DFT results

Crystal; Space group; Functional; Remark; Result
trigonal Mn2SrCsCl8; P-3, no. 147; r2SCAN+U+rVV10; -; electronic density of states at the Fermi level N(EF) 0.67 per eV per atom
cubic InPdNiMg; F-43m, no. 216; r2SCAN; -; "interband ε2 at 0.5 eV 11; interband ε2 at 0.75 eV 4.1; interband ε2 at 1 eV 5.2; interband ε2 at 1.25 eV 7.7; interband ε2 at 1.5 eV 8.9; interband ε2 at 2 eV 12"
hexagonal Ru6MgAs4; P-6m2, no. 187; r2SCAN; -; electronic density of states at the Fermi level N(EF) 0.43 per eV per atom
monoclinic Na3SiO3(OH)·H2O; P2_1/c, no. 14; r2SCAN; -; "1s-projected electron count per H site in the occupied bands 0.4; centroid of the occupied H 1s PDOS (E_VBM = 0) -6.87 eV; 3p-projected electron count per Si site in the occupied bands 0.9; centroid of the occupied Si 3p PDOS (E_VBM = 0) -3.29 eV; 2p-projected electron count per O site in the occupied bands 5.2; centroid of the occupied O 2p PDOS (E_VBM = 0) -2.27 eV"
Ti2Co2RhIrAl2; P-4m2; r2SCAN; -; "Co spin moment magnitude (with SOC) 1.39 Bohr magnetons; net spin moment with SOC 0.07 μB per formula unit"
tetragonal Zr2ScAs2; P4/mbm, no. 127; r2SCAN; -; "free-carrier plasma frequency 1.90 eV; RMS Fermi velocity 2.53 ×10⁵ m/s; ρλ 35.8 ×10⁻¹⁶ Ω m²; lowest free-carrier plasma energy 1.38 eV; highest plasma frequency ωp in any direction 2.66 eV; ρλ along the most favorable axis 18.9 ×10⁻¹⁶ Ω m²"
CrPdPt6; P4/mmm; r2SCAN; metallic, and in good metals electrons carry most of the heat; "B/G 3.11; compressional wave velocity 4.34 km/s; transverse acoustic velocity 2.06 km/s; average sound velocity 2.32 km/s; θD 280 K; minimum lattice thermal conductivity 0.77 W/mK"
orthorhombic SnLa2O5; Pbam, no. 55; r2SCAN; -; "conduction-band density-of-states effective mass 0.44 m₀; NC (300 K) 7.2e+18 per cm³; E_CB2 − E_CB1 0.26 eV; effective mass (holes) 2.3 m₀; DOS effective mass m*_DOS (holes) 3.7 m₀; NV (300 K) 1.8e+20 per cm³"
orthorhombic Ga8Mg3; Immm, no. 71; r2SCAN; -; "absorption cross section per unit volume of a small sphere in water from 400 to 700 nm 9.2 μm²/μm³; absorption cross section per unit volume of a small sphere in water from 700 to 1350 nm 4.0 μm²/μm³"
trigonal NiPbTeO6; P-31c, no. 163; r2SCAN+U; -; formation energy from the elements -1.08 eV/atom
BaZrSi2O7; P21/c; r2SCAN+SOC; -; r2SCAN band gap with spin-orbit coupling 5.46 eV
hexagonal BiGa2Au9; P6/mmm, no. 191; r2SCAN; -; mean interband ε″ (800–2500 nm) 57
rhombohedral MoHf4C3N2; R-3m, no. 166; r2SCAN; -; electronic density of states at the Fermi level N(EF) 0.22 per eV per atom
rhombohedral LuSF; R-3m, no. 166; r2SCAN shifted to the HSE06 gap; -; "refractive index n (λ → ∞) 2.15; ion-clamped dielectric constant 4.62; refractive index at 589 nm 2.23; Δn (long-wavelength limit) 0.081; refractive-index anisotropy at 589 nm 0.085; constringence 20"
monoclinic Al2InAu8; C2/m, no. 12; r2SCAN; -; V/N 17.6 Å³/atom
Y2Pt4GaAl; P-3m1; r2SCAN; -; "optical dielectric constant (real part, 633 nm) -5.0; dielectric loss factor ε″ at 633 nm wavelength 12"
tetragonal PdHf2Sb3; P-4m2, no. 115; r2SCAN; -; bulk elastic modulus 110 GPa
monoclinic AlRhLa3; C2/m, no. 12; r2SCAN; -; "La 5d partial density of states at the Fermi level per eV per La atom 0.80; La 4f partial density of states at the Fermi level per eV per La atom 0.098; Rh 4d partial density of states at the Fermi level per eV per Rh atom 0.20; Al 3p partial density of states at the Fermi level per eV per Al atom 0.38"
triclinic C11H21AlO6; P-1, no. 2; r2SCAN+rVV10; -; average electron effective mass 18.00 m₀
monoclinic UCa2Li3S6; C2/m, no. 12; r2SCAN; -; magnetic moment per atom 0.00 Bohr magnetons per atom
monoclinic Bi2Au2Sr3; C2/m, no. 12; r2SCAN+rVV10; -; V/N 31.1 Å³/atom
hexagonal ReSrH9; P6_3/mmc, no. 194; r2SCAN; -; "distance to the convex hull 0.0 meV/atom; cohesive energy Ec 3.08 eV/atom; ρ 4.70 g/cm^3; ΔEf with SOC -0.313 eV/atom"
orthorhombic Pd2Te3; Cmcm, no. 63; r2SCAN+rVV10; -; "distance to the convex hull 89 meV/atom; cohesive energy Ec 3.55 eV/atom; ρ 7.07 g/cm^3; ΔEf with SOC -0.261 eV/atom"
monoclinic Cu2Pt2Ti; C2/m, no. 12; r2SCAN; -; "interband ε2 at 0.5 eV 25; interband ε2 at 0.75 eV 19; interband ε2 at 1 eV 23; interband ε2 at 1.25 eV 25; interband ε2 at 1.5 eV 30; interband ε2 at 2 eV 28"
monoclinic HgPb2O2Br2; C2/m, no. 12; r2SCAN+rVV10; -; average electron effective mass 0.53 m₀
monoclinic Ir2Sr3As4; C2/m, no. 12; r2SCAN; -; "free-carrier plasma frequency 2.66 eV; RMS Fermi velocity 4.09 ×10⁵ m/s; ρλ 30.1 ×10⁻¹⁶ Ω m²; lowest free-carrier plasma energy 1.42 eV; highest plasma frequency ωp in any direction 3.50 eV; ρλ along the most favorable axis 18.2 ×10⁻¹⁶ Ω m²"
tetragonal Au2Er; I4/mmm, no. 139; r2SCAN; -; "reflectance trough wavelength 440 nm; reflectivity at the bottom of the spectral dip 38 %"
cubic AlIrRuCr; F-43m, no. 216; r2SCAN; -; average chromium spin moment with its induced spin polarisation included 2.08 Bohr magnetons
rhombohedral ZrY3Rb3Te8; R-3m, no. 166; r2SCAN+rVV10; -; "distance to the convex hull 24 meV/atom; cohesive energy Ec 4.28 eV/atom; ρ 4.75 g/cm^3; ΔEf with SOC -1.508 eV/atom"
orthorhombic Pb2TlPd3Ca3; Amm2, no. 38; r2SCAN; -; "unscreened free-carrier plasma energy ħω_p 3.69 eV; smallest eigenvalue of the unscreened plasma frequency tensor 3.41 eV; first (lowest) plasmon energy 10.29 eV; negative of the ratio of the real to the imaginary part of the permittivity at 633 nm 0.42; solar energy absorption of an opaque layer 38 %; T_lum (film thickness 10 nm) 30 %"
tetragonal Rh5MgY2Si2; P4/mbm, no. 127; r2SCAN; -; "absorption cross section per unit volume of a small sphere in water from 400 to 700 nm 21 μm²/μm³; absorption cross section per unit volume of a small sphere in water from 700 to 1350 nm 4.9 μm²/μm³"
tetragonal Ir2ScY2; P4/mbm, no. 127; r2SCAN; -; "Y 4d partial density of states at the Fermi level per eV per Y atom 0.49; Sc 3d partial density of states at the Fermi level per eV per Sc atom 0.53; Ir 5d partial density of states at the Fermi level per eV per Ir atom 0.32"